When CaGeO3 (R-3) is calculated with r2SCAN meta-GGA, the elastic constant (C11) is 301 GPa, the elastic constant (C12) is 144 GPa, the elastic constant (C13) is 84.2 GPa, the elastic constant (C33) is 232 GPa, the elastic constant (C44) is 67.9 GPa and the elastic constant (C14) is 7.6 GPa.
When Hf2Pd3Cu (P4mm) is calculated with r2SCAN meta-GGA, the elastic constant (C11) is 219 GPa, the elastic constant (C12) is 154 GPa, the elastic constant (C13) is 121 GPa, the elastic constant (C33) is 287 GPa, the elastic constant (C44) is 66.4 GPa and the elastic constant (C66) is 107 GPa.
We ran r2SCAN meta-GGA on GeAs2O7 (P-1) and found that its elastic constant (C11) is 173 GPa, its elastic constant (C12) is 43.3 GPa, its elastic constant (C13) is 47.3 GPa, its elastic constant (C22) is 112 GPa, its elastic constant (C23) is 61.7 GPa and its elastic constant (C33) is 102 GPa.
When Ba2Gd(BO3)2Cl (P21/m) is calculated with r2SCAN meta-GGA, the elastic constant (C46) is -17.5 GPa.
We ran r²SCAN+rVV10 on Cs4TlBr5 (I4) and found that its elastic constant (C11) is 31.3 GPa, its elastic constant (C12) is 8.1 GPa, its elastic constant (C13) is 4.0 GPa, its elastic constant (C33) is 32.1 GPa, its elastic constant (C44) is 2.0 GPa and its elastic constant (C66) is 7.5 GPa.
When HfZr2NiCu2In3 (Amm2) is calculated with r2SCAN meta-GGA, the elastic constant (C44) is 64.4 GPa, the elastic constant (C55) is 95.2 GPa and the elastic constant (C66) is 98.6 GPa.
We ran r2SCAN meta-GGA on CoPd4Pt (C2/m) and found that its elastic constant (C46) is -25.5 GPa.
When MoNF3 (P-1) is calculated with r²SCAN+rVV10, the elastic constant (C24) is 12.6 GPa, the elastic constant (C25) is -2.6 GPa, the elastic constant (C26) is 4.6 GPa, the elastic constant (C34) is 4.7 GPa, the elastic constant (C35) is -9.9 GPa and the elastic constant (C36) is -1.6 GPa.
When C9H18N4O6 (P1) is calculated with r²SCAN+rVV10, the elastic constant (C45) is -2.5 GPa, the elastic constant (C46) is -1.0 GPa and the elastic constant (C56) is 2.7 GPa.
We ran r2SCAN meta-GGA on beta-Ca3N2 and found that its elastic constant (C11) is 141 GPa, its elastic constant (C12) is 60.9 GPa, its elastic constant (C13) is 42.8 GPa, its elastic constant (C33) is 123 GPa, its elastic constant (C44) is 41.0 GPa and its elastic constant (C14) is 5.5 GPa.
When Sr8Rh2Pd (P-1) is calculated with r2SCAN meta-GGA, the elastic constant (C44) is 8.9 GPa, the elastic constant (C55) is 8.4 GPa, the elastic constant (C66) is 11.5 GPa, the elastic constant (C14) is -1.6 GPa, the elastic constant (C15) is 0.2 GPa and the elastic constant (C16) is -0.1 GPa.
When Dy5(BO3)2F9 (C2/c) is calculated with r2SCAN meta-GGA, the elastic constant (C11) is 166 GPa, the elastic constant (C12) is 94.0 GPa, the elastic constant (C13) is 76.6 GPa, the elastic constant (C22) is 226 GPa, the elastic constant (C23) is 117 GPa and the elastic constant (C33) is 270 GPa.